Crystal & Case & Functional & Remark & ΔE‡ (relative to the separated gas molecule and glass) [eV] & ΔE‡ relative to the molecule's lowest minimum beside the bond [eV] \\
\hline
amorphous As2Se3 & reaction Se-Se + H2O → Se-OH + H-Se of one molecule with one Se-Se bond, at one 2.36 Å bond picked for a low transition state, with the attacked Se bonded to 1 Se and 1 As, and the leaving Se to 1 Se and 1 As at an angle of 99° to the bond & rev-vdW-DF2 on r²SCAN+rVV10 geometries & barely checked against measurements; a learned potential made the glass; probably about 0.2 eV too low, to judge by coupled cluster on molecules; a higher saddle may lie on the way & 1.11 & 1.28 \\